DFT results

Compound & Space group & System & Theory & Result \\
\hline
monoclinic F$_5$H$_2$K$_2$OV & C2/c & - & DFT-PBEsol & calculated HOMO-LUMO gap 0.079 eV \\
trigonal Cd$_7$MgSSe$_7$ & P3m1 & aluminum on the cadmium site (site 6 of 7), substituted fraction x = 1/21 & DFT-HSE06 & calculated HOMO-LUMO gap 0.000 eV \\
monoclinic Hg$_6$S$_5$Se$_3$TeZn$_3$ & Cm & long dopant–dopant distance & DFT-PBEsol & calculated HOMO-LUMO gap 0.000 eV \\
tetragonal Ba$_2$CuO$_6$W & I4/mmm & - & PBE0 & calculated HOMO-LUMO gap 3.768 eV; largest atomic spin magnetic moment 0.796 μB \\